DFT results

Q: What does HSE06 hybrid DFT give for the (010) face of Cu1 Mn1 Sr1 Te3 [P2_1/m] (t_film = 6.2 Å)?
A: The highest spin moment of any atom is 4.490 Bohr magnetons.

Q: What does r2SCAN+rVV10 give for the (010) face of Mg1 O3 V1 [Cmcm] (t_film = 15.2 Å)?
A: The highest spin moment of any atom is 0.800 Bohr magnetons.

Task: estimate the HSE06 hybrid DFT result for O6 Ru1 Zn4 [R-3c].
Answer: highest spin moment of any atom 1.628 Bohr magnetons

Task: estimate the r2SCAN meta-GGA result for tantalum substituting for molybdenum (TaMo) in scheelite-type SrMoO4 [I4_1/a] (1 out of 4) (remark: doubtful: the cell may not be fully relaxed).
Answer: highest spin moment of any atom 0.220 Bohr magnetons

Q: What does r2SCAN meta-GGA give for the (001) face of Cu1 O8 P2 Zn2 [P-1] (t_film = 12.3 Å)?
A: The highest spin moment of any atom is 0.694 Bohr magnetons.

Q: What does r2SCAN meta-GGA give for bismuth substituting for arsenic (BiAs) in As2 Cu3 O8 [P-1] (1 out of 4) (remark: not the ground state)?
A: The highest spin moment of any atom is 0.735 Bohr magnetons.

Q: What does r2SCAN meta-GGA give for the (100) face of orthorhombic GdVO3 (t_film = 11.2 Å) (remark: not the ground state)?
A: The highest spin moment of any atom is 6.780 Bohr magnetons.

Q: What does HISS give for Au3 Co1 Ni3 [Imm2]?
A: The highest spin moment of any atom is 2.396 Bohr magnetons.

Q: What does r2SCAN+D3(BJ)-ATM give for tungsten substituting for indium (WIn) in thortveitite-type In2Si2O7 (1 out of 6) (remark: doubtful: differences from other cells or methods may come from unequal k-meshes, smearings or other settings)?
A: The highest spin moment of any atom is 1.669 Bohr magnetons.

Q: What does HSE03 give for Br2 Co1 Cr1 S2 [P2_1/m]?
A: The highest spin moment of any atom is 3.093 Bohr magnetons.

Task: estimate the HSE06 hybrid DFT result for a sheet of VOCl [Pmmn] (1 layer).
Answer: highest spin moment of any atom 1.879 Bohr magnetons

Q: What does TM give for Mo3 S6 Se2 V1 [P-6m2] (remark: doubtful: the moment doesn't fit the electron count, so bands are partly filled on this k-mesh)?
A: The highest spin moment of any atom is 0.862 Bohr magnetons.

Q: What does DFT-LDA give for F4 O1 V2 [P-1]?
A: The highest spin moment of any atom is 1.894 Bohr magnetons.

Q: What does vdW-DF-C09 give for the (100) face of Br5 Cs2 Ni1 [I4mm] (t_film = 15.0 Å)?
A: The highest spin moment of any atom is 0.674 Bohr magnetons.

Task: estimate the HSE06+D3(BJ) result for Al1 Fe1 I2 Y2 [Cm].
Answer: highest spin moment of any atom 2.813 Bohr magnetons

Q: What does HSE06 hybrid DFT give for the (100) face of Co2 Ni8 Zn1 [C2/m] (t_film = 18.2 Å)?
A: The highest spin moment of any atom is 2.354 Bohr magnetons.